First-principles data

SnSF2 (P4/nmm)
functional: r²SCAN
computed electronic band gap: 2.84 eV